DFT results

r2SCANh predicts that tetragonal Cd12CuGdHg2S16 (I-42m) has a density of 5.11 g/cm^3 and a formation energy ΔEcp relative to the most competing phases of 48 meV per atom.
r²SCAN predicts that tetragonal CALYO (I4mm) has a density of 4.67 g/cm^3 and a cohesive energy per atom of 6.52 eV atom⁻¹.
r²SCAN gives trigonal AlC3NSi3(01-12) (P3m1) (remark: may be polar) a γ_surf of 3.23 J/m².
r²SCAN predicts that monoclinic N3Ti2Zr2 (C2/m) has a bulk modulus B0 of 220 GPa.
r2SCAN+rVV10 predicts that cubic KMoO3(100) (Pm-3m) has a γ_surf of 1.13 J/m².
r²SCAN gives hexagonal B4HfY(11-24) (P6/mmm) a γ_surf of 2.66 J/m².
r²SCAN predicts that hexagonal AcFTe (P63/mmc) has an atomic volume of 26.6 Å^3/atom.
LDA gives the (111) surface of Ir3Sn7 (Im-3m) a work function φ of 4.49 eV.
r²SCAN gives hexagonal CN4Ta5 (P-6m2) a density of 14.82 g/cm^3, a formation energy ΔEcp relative to the most competing phases of 88 meV per atom, a cohesive energy per atom of 7.79 eV atom⁻¹ and a density of states at the Fermi energy of 0.23 per eV per atom.
r2SCAN+rVV10 gives orthorhombic CsGe12Sb8Te4Zr12 (Fmmm) a density of 6.48 g/cm^3, a formation energy ΔEcp relative to the most competing phases of 31 meV per atom, a cohesive energy per atom of 4.91 eV atom⁻¹ and a density of states at the Fermi energy of 0.22 per eV per atom.
r²SCAN predicts that Lu27In7ZrN35 (P3) has an E_f of -1.59 eV atom⁻¹.
r²SCAN predicts that Sr2GeAs4 (I-42d) has a density of 4.69 g/cm^3, a formation energy ΔEcp relative to the most competing phases of 74 meV per atom and a cohesive energy per atom of 3.46 eV atom⁻¹.
r2SCAN+rVV10 gives monoclinic IrRh2S4 (C2/m) an E_f of -0.44 eV atom⁻¹.
r²SCAN predicts that monoclinic Se2Te (C2) has a modulus of elasticity in shear of 9 GPa and a Young's modulus E of 22 GPa.
r²SCAN gives trigonal Al3IrRe (P3m1) a magnetic moment of 0.00 μB/atom.
r²SCAN predicts that rhombohedral beryllium sulfide(11-20) (R3m) has a γ_surf of 0.65 J/m².
HSE06 predicts that monoclinic barium pyroarsenate (C2/c) has a computed energy band gap of 5.73 eV.
r2SCAN+rVV10 gives tetragonal CuIn2LiS4 (I-4) a magnetic moment of 0.00 μB/atom.
HSE06 gives tetragonal Ca9Cd4O17Sr4 (P4/mmm) a computed direct band gap of 2.64 eV.
HSE06 predicts that monoclinic MnO8Ti3 (C2/m) has a computed energy band gap of 3.47 eV.
HSE06 gives Sn3Ta2NbSe6 (P63) a computed energy band gap of 0.00 eV.
r²SCAN gives tetragonal HfPd2Zr2 (P4/nmm) an E_f of -0.54 eV atom⁻¹.
r2SCAN+rVV10 predicts that tetragonal Al2S10Si3Sr (P4/mcc) has an atomic volume of 24.8 Å^3/atom.
MS2 predicts that hydrogen in an interstitial position in cubic Be2CuPt (Fm-3m) has a change in the cell's net magnetic moment due to a single hydrogen interstitial of 0.00 μB.